Q: What does HSE06 give for C_Si near the interface of SiO2 with the polar (0001) and (000-1) faces of 4H-SiC (0.8 Å into the 4H-SiC from interface 1, the Si face, (0001), of 4H-SiC against SiO2, at a site bonded to 3 C + 1 O) (remark: one site in one model; not converged with the cell's size; this method missed its lab check)?
A: The Et − Ev (0/-2), 4H-SiC is 2.99 eV, the depth of the 0/-2 charge transition level below the conduction band edge of 4H-SiC is 0.15 eV, the thermodynamic charge-state transition energy (0/-2) measured from the valence band top of amorphous SiO2 is 5.16 eV and the Ec − E(0/-2), amorphous SiO2 is 2.31 eV.

Q: What does TASK give for an O vacancy close to the interface between Al2O3 and 4H-SiC(0001) (5.9 Å inside the a-Al2O3 layer, measured from interface 1 with the Si-face (0001) of 4H-SiC, site bonded to 3 Al atoms) (remark: one site in one model; a metastable level in HSE06; includes a wider rearrangement of the stack; not converged with the cell's size; the same calculation in HSE06 missed its lab check)?
A: The Et − Ev (+1/0), 4H-SiC is 1.33 eV.